Computed values

Task: estimate the HISS result for GeNb3C3Sn (Amm2).
Answer: calculated energy band gap 0.00 eV

Task: estimate the DFT (LDA) result for Ag2SbS3 (Imm2).
Answer: K0 44 GPa

Q: What does HSE12 give for CaZnGe (F-43m) (in the unit cell of CaZnSn)?
A: The calculated energy band gap is 0.00 eV.

Q: What does TPSS give for Hf2GaSb3 (P-4m2)?
A: The D(E) averaged from about 0.2 eV below to about 0.2 eV above EF is 0.378 states/eV per atom.